First-principles data

crystal, space group, theory, result
C15 TaV2, Fd-3m, DFT (r2SCAN), lowest principal value of ρe-ph at room temperature from the r2SCAN functional 109.67 micro-ohm cm; r2SCAN electrical resistivity anisotropy ratio (max/min) 1; r2SCAN electron-phonon resistivity at 77 K in the Ziman approximation 14.08 micro-ohm cm; temperature coefficient of the phonon-limited resistivity at room temperature in r2SCAN 0.38 % per K; r2SCAN Drude scattering time τ at room temperature 4.3 fs; plasma energy ħω_p (r2SCAN) 3.21 eV
Ti2ZnAl5, I4/mmm, DFT (r2SCAN), lowest principal value of ρe-ph at room temperature from the r2SCAN functional 10.68 micro-ohm cm; r2SCAN electrical resistivity anisotropy ratio (max/min) 1.07; r2SCAN electron-phonon resistivity at 77 K in the Ziman approximation 0.83 micro-ohm cm; temperature coefficient of the phonon-limited resistivity at room temperature in r2SCAN 0.414 % per K; r2SCAN Drude scattering time τ at room temperature 18.6 fs; plasma energy ħω_p (r2SCAN) 4.84 eV
TiFe, Pm-3m, DFT (r2SCAN), lowest principal value of ρe-ph at room temperature from the r2SCAN functional 6.61 micro-ohm cm; r2SCAN electrical resistivity anisotropy ratio (max/min) 1; r2SCAN electron-phonon resistivity at 77 K in the Ziman approximation 0.54 micro-ohm cm; phonon-limited temperature coefficient of resistivity α (300 K) 0.408 % per K; r2SCAN Drude scattering time τ at room temperature 53.7 fs; plasma energy ħω_p (r2SCAN) 3.71 eV
Th1 Tl3, Pm-3m, DFT (r2SCAN), lowest principal value of ρe-ph at room temperature from the r2SCAN functional 12.51 micro-ohm cm; r2SCAN electrical resistivity anisotropy ratio (max/min) 1; r2SCAN electron-phonon resistivity at 77 K in the Ziman approximation 2.85 micro-ohm cm; temperature coefficient of the phonon-limited resistivity at room temperature in r2SCAN 0.34 % per K; r2SCAN Drude scattering time τ at room temperature 9.1 fs; plasma energy ħω_p (r2SCAN) 6.55 eV
Ca1 Co1 Ge1 H1, P4/nmm, DFT (r2SCAN), lowest principal value of ρe-ph at room temperature from the r2SCAN functional 25.82 micro-ohm cm
Ir2 K1 P2, I4/mmm, DFT (r2SCAN), lowest principal value of ρe-ph at room temperature from the r2SCAN functional 15.53 micro-ohm cm; r2SCAN electrical resistivity anisotropy ratio (max/min) 10.22; r2SCAN electron-phonon resistivity at 77 K in the Ziman approximation 3.09 micro-ohm cm; temperature coefficient of the phonon-limited resistivity at room temperature in r2SCAN 0.38 % per K; electron momentum relaxation time at room temperature (Drude model) 17.6 fs; plasma energy ħω_p (r2SCAN) 3.54 eV
Be4 Pd1 Zn1, F-43m, DFT (r2SCAN), lowest principal value of ρe-ph at room temperature from the r2SCAN functional 11.04 micro-ohm cm; r2SCAN electrical resistivity anisotropy ratio (max/min) 1; r2SCAN electron-phonon resistivity at 77 K in the Ziman approximation 0.97 micro-ohm cm; phonon-limited temperature coefficient of resistivity α (300 K) 0.462 % per K; r2SCAN Drude scattering time τ at room temperature 22.1 fs; plasma energy ħω_p (r2SCAN) 4.48 eV
C1 Hf1 In1 Ti1, P63mc, DFT (r2SCAN), lowest principal value of ρe-ph at room temperature from the r2SCAN functional 9.22 micro-ohm cm; r2SCAN electrical resistivity anisotropy ratio (max/min) 5.22; r2SCAN electron-phonon resistivity at 77 K in the Ziman approximation 1.55 micro-ohm cm; temperature coefficient of the phonon-limited resistivity at room temperature in r2SCAN 0.405 % per K; r2SCAN Drude scattering time τ at room temperature 26.8 fs; plasma energy ħω_p (r2SCAN) 3.80 eV
S1 Si1 Ti1, P4/nmm, DFT (r2SCAN), lowest principal value of ρe-ph at room temperature from the r2SCAN functional 21.32 micro-ohm cm; r2SCAN electrical resistivity anisotropy ratio (max/min) 6.6; r2SCAN electron-phonon resistivity at 77 K in the Ziman approximation 1.83 micro-ohm cm; temperature coefficient of the phonon-limited resistivity at room temperature in r2SCAN 0.42 % per K; electron momentum relaxation time at room temperature (Drude model) 31.7 fs; plasma energy ħω_p (r2SCAN) 2.28 eV
titanium trialuminide, I4/mmm, DFT (r2SCAN), lowest principal value of ρe-ph at room temperature from the r2SCAN functional 10.99 micro-ohm cm; electronic thermal conductivity at room temperature 53 W/mK
Cu2 P1 Ti1, Cmcm, DFT (r2SCAN), lowest principal value of ρe-ph at room temperature from the r2SCAN functional 26.67 micro-ohm cm; r2SCAN electrical resistivity anisotropy ratio (max/min) 1.38; r2SCAN electron-phonon resistivity at 77 K in the Ziman approximation 3.47 micro-ohm cm; temperature coefficient of the phonon-limited resistivity at room temperature in r2SCAN 0.388 % per K; r2SCAN Drude scattering time τ at room temperature 11.4 fs; plasma energy ħω_p (r2SCAN) 3.74 eV
NaCl-type ThGe, -, DFT (r2SCAN), lowest principal value of ρe-ph at room temperature from the r2SCAN functional 37.26 micro-ohm cm; r2SCAN electrical resistivity anisotropy ratio (max/min) 1; r2SCAN electron-phonon resistivity at 77 K in the Ziman approximation 6.05 micro-ohm cm; temperature coefficient of the phonon-limited resistivity at room temperature in r2SCAN 0.357 % per K; r2SCAN Drude scattering time τ at room temperature 55.7 fs; plasma energy ħω_p (r2SCAN) 1.54 eV
LiPt3Zn2H, P4/mmm, DFT (r2SCAN), lowest principal value of ρe-ph at room temperature from the r2SCAN functional 3.22 micro-ohm cm; r2SCAN electrical resistivity anisotropy ratio (max/min) 1.54; r2SCAN electron-phonon resistivity at 77 K in the Ziman approximation 0.75 micro-ohm cm; phonon-limited temperature coefficient of resistivity α (300 K) 0.40 % per K; r2SCAN Drude scattering time τ at room temperature 23.4 fs; plasma energy ħω_p (r2SCAN) 7.05 eV
B1 Ba1 Ir2 P1, P4/nmm, DFT (r2SCAN), lowest principal value of ρe-ph at room temperature from the r2SCAN functional 45.12 micro-ohm cm; r2SCAN electrical resistivity anisotropy ratio (max/min) 3.09; r2SCAN electron-phonon resistivity at 77 K in the Ziman approximation 8.59 micro-ohm cm; temperature coefficient of the phonon-limited resistivity at room temperature in r2SCAN 0.385 % per K; r2SCAN Drude scattering time τ at room temperature 7.5 fs; plasma energy ħω_p (r2SCAN) 3.35 eV
Ca1 Cs1 H4 Pd2, P4/mmm, DFT (r2SCAN), lowest principal value of ρe-ph at room temperature from the r2SCAN functional 5.01 micro-ohm cm; r2SCAN electrical resistivity anisotropy ratio (max/min) 9.16; r2SCAN electron-phonon resistivity at 77 K in the Ziman approximation 0.56 micro-ohm cm; phonon-limited temperature coefficient of resistivity α (300 K) 0.71 % per K; r2SCAN Drude scattering time τ at room temperature 26.6 fs; plasma energy ħω_p (r2SCAN) 5.08 eV
antiperovskite Lu3InN, Pm-3m, DFT (r2SCAN), lowest principal value of ρe-ph at room temperature from the r2SCAN functional 22.89 micro-ohm cm; r2SCAN electrical resistivity anisotropy ratio (max/min) 1; r2SCAN electron-phonon resistivity at 77 K in the Ziman approximation 3.73 micro-ohm cm; temperature coefficient of the phonon-limited resistivity at room temperature in r2SCAN 0.38 % per K; electron momentum relaxation time at room temperature (Drude model) 18.7 fs; plasma energy ħω_p (r2SCAN) 3.38 eV